{"compound": "RuCuPCl", "space_group": "Pmm2", "method": "LDA", "remark": "doubtful: it includes the strain energy of another functional's geometry", "formation energy from the elements [eV per atom]": 0.07}
{"compound": "ordered MgSn₀.₅Ge₀.₅O₂", "space_group": "Cm", "method": "LDA", "calculated bandgap [eV]": 1.69}
{"compound": "Al₄C₂Sn", "space_group": "R3m", "method": "PET-MAD-S 1.6 (machine-learned potential)", "lowest zone-center optical phonon frequency (negative if imaginary) [1/cm]": 14.64}
{"compound": "CoCuSn2", "space_group": "P-3m1", "system": "-0.8% biaxial strain in the (11-20) plane", "method": "PBEsol", "mean atomic volume [Å³ per atom]": 17.1}
{"compound": "Au₇Pd", "space_group": "Cmmm", "system": "-3% uniaxial strain along [100]", "method": "PET-OMAD-S (machine-learned potential)", "mean atomic volume [Å³ per atom]": 16.5}
{"compound": "CsCl-type PtMn", "method": "LDA", "remark": "not the ground state", "largest local spin magnetic moment μ_spin [μB]": 3.505, "lab value": "PtMn (tetragonal, P4/mmm): ordered moment = 4.3 μB (for Mn, 290 K)"}
{"compound": "ordered Ti₀.₇₅Zr₀.₂₅Si", "space_group": "Pmmm", "method": "PBEsol", "mean atomic volume [Å³ per atom]": 15.0}
{"compound": "CdAuMg₂", "space_group": "Fm-3m", "method": "PBEsol", "mean atomic volume [Å³ per atom]": 18.5}
{"compound": "HfZrTiS6", "space_group": "P3m1", "method": "MACE-MPA-0 (machine-learned potential)", "formation energy from the elements [eV per atom]": -1.21}
{"compound": "ordered Mg₀.₂Zn₀.₈Se", "space_group": "R3m", "system": "on the lattice of CdZn4Se5", "method": "PBE", "calculated bandgap [eV]": 1.38}
{"compound": "InCuO₂", "space_group": "R3m", "method": "PBE", "formation energy from the elements [eV per atom]": -0.89}
{"compound": "ScSbSTe2", "space_group": "R3m", "method": "PBE+D3(BJ)", "D_calc [g/cc]": 5.692, "mean nearest-neighbour (NN) spacing [angstrom]": 2.810, "unit cell dimension a [angstrom]": 3.997, "unit-cell edge length c [angstrom]": 28.71, "⟨d⟩ from the Sc site to its 6 NNs [angstrom]": 2.773}